Computed values

formula; symmetry; case; theory; formation energy [eV/atom]; observed
ilmenite-type CuVO3; R-3; -; r²SCAN; -1.9; -
TaIrGe; P-62m; -; r²SCAN; -0.4; -
Ag2GeTe2S; Cmc2_1; -; HSE06+D3; -0.1; -
Ta11TcGe24; C222; -; PBEsol; -0.3; -
V5Al17; I4/mmm; -; r²SCAN; -0.3; -
Zr16N17; R-3m; -; r²SCAN; -1.9; -
PbZrO3; Pbam; -; r²SCAN; -2.7; -
Hf2Nb4Ge6Sb5Te; P4/nmm; -; r²SCAN; -0.5; -
HfCd; Cmcm; -; PBEsol; 0.0; -
ordered Ta0.75Nb0.25N; P-6m2; -; r²SCAN; -1.3; -
Y4Rh3Pt9; R-3m; -; r²SCAN; -0.9; -
PtTi4O10; I4_1/a; -; r²SCAN; -2.7; -
ScSbO4; I4_1md; -; r2SCAN+rVV10; -2.6; -
NiAs2O6; P-31m; -; r2SCAN+U; -1.4; -
Y2O2(O2); C2/m; -; r2SCAN+rVV10; -3.3; -
ZnSnP2; R3m; -; r2SCAN+rVV10; -0.2; ZnSnP2 (I-42d): formation enthalpy -86.6 kJ/mol
InGaS3; Cmc2_1; -; rev-vdW-DF2; -0.7; -
As2O5; Pnma; -; r²SCAN; -0.8; As2O5 (orthorhombic, P212121): formation enthalpy -924.9 kJ/mol (298.15 K)
FeRuIrGe; P4/nmm; -; r²SCAN; -0.1; -
indium niobate; P2/c; -; r²SCAN; -2.5; -
RbCa2Mo2ReO12; C2/c; -; r²SCAN; -2.5; -
Zr25Pd3Ge12; C2; ISPIN = 1; r²SCAN; -0.8; -
B2AsP; P-4m2; -; r2SCAN+rVV10; -0.3; -
Pd3Au7; C2/m; -; r²SCAN; -0.1; -
inverse Heusler Sc2FeSi; -; -; r2SCAN+rVV10; -0.2; -
Pt2Mo-type VNi2; Immm; -; r²SCAN; -0.2; -
BiRh3O6; C2/m; -; r²SCAN; -0.9; -
LaY2Ag3F12; P-6; -; r²SCAN; -3.4; -
Li2Ge3Te2O13; P-3; -; r²SCAN; -1.5; -
Ba2ZnO2F2; Cmce; -; r²SCAN; -3.0; -
Ca7Mn16BeAs16; Cm; -; r²SCAN; -0.8; -
AuGa6Br6Cl5; P1; -; r2SCAN+rVV10; -0.9; -